First-principles data

Formula	Symmetry	System	Theory	Remark	Result
4H-SiC(0001) surface functionalized with one OH at each top-layer Si site	-	Al atom (bonded to 3 C, and to O of the surface) of intact adsorbed AlEt3, at a coverage of 1.02/nm²	r2SCAN on r2SCAN+rVV10 geometries	an idealized termination	Bader charge of Al (ground state) 2.29 e; Bader charge of Al (with the core hole, counting its charge) 2.31 e; adsorbate's gain of Bader electrons with the core hole (which overstates the charge transfer) 0.14
one Al atom on free-standing monolayer h-BN with a single B vacancy, at 4% biaxial tension	-	relaxed adsorption geometry	r2SCAN+rVV10	-	Bader charge of Al 2.47 e; Hirshfeld moment of Al 0.00 μB; net spin moment 0 μB; shortest Al-N distance 1.74 Å
a-InGaZnO4 functionalized with OH at 6.9 groups/nm²	-	Al atom (bonded to 3 Cl, and to O of the surface) of intact adsorbed AlCl3, at a coverage of 0.86/nm²	r2SCAN on r2SCAN+rVV10 geometries	one small patch, and a learned potential made the glass; the surface is metastable, as it has a lower form; a bond of the surface opens	Bader charge of Al (ground state) 2.41 e; Bader charge of Al (with the core hole, counting its charge) 2.65 e; adsorbate's gain of Bader electrons with the core hole (which overstates the charge transfer) 0.23
cassiterite (SnO2)	-	F on the O site paired with Al on the Sn site, charge 0, atom: Al with 5 O at 1.83 to 1.93 Å and 1 F at 2.25 Å, part of the defect	DFT (r2SCAN)	-	Bader charge of Al (ground state) 2.52 e
hexagonal Ru	P6_3/mmc	Al diffusion via vacancies, on the Ru sublattice, in a pair with one Ru vacancy	DFT (r2SCAN)	-	Bader charge of Al (in the lowest state) 1.98 e; magnetic moment of Al (in the lowest state) 0.0 μB; relaxation volume (in the lowest state) -3.4 Å³; shortest Al-Ru distance (in the lowest state) 2.63 Å
m-HfO2(010) with TiN(001) top and bottom electrodes and 3.7 additional O atoms per nm²	-	added Al atom (bonded to 5 O at 1.84 to 1.98 Å; 2.4 Å into the monoclinic HfO2(010) from the electrode's outer plane) at Al on N's site (2.4 Å into the monoclinic HfO2(010) from the electrode's outer plane) in a stack	DFT (r2SCAN)	one small model of the interface; includes a wider rearrangement of the stack; atoms move off their sites	Bader charge of Al (ground state) 2.55 e; gain of electrons on the atom with a core hole (in the bands within about 1 eV of the Fermi level) 0.03
Al2O3(0001) (α phase, clean surface)	-	surface Al atom (bonded to 3 O, and to N of the adsorbate; 0.3 Å above the adsorbate-free surface's top heavy atom) beside intact adsorbed N2H4, at a coverage of 0.73/nm²	r2SCAN on r2SCAN+rVV10 geometries	-	Bader charge of Al (ground state) 2.46 e; Bader charge of Al (with the core hole, counting its charge) 2.94 e
substitutional Al on the Ta site in amorphous Ta40W35Si25	-	site-averaged	DFT (r2SCAN)	a learned potential made the glass	Bader charge of Al 1.46 e; Bader volume of Al 8.1 Å³; magnetic moment of Al 0.0 μB; distance from Al to its nearest atom 2.55 Å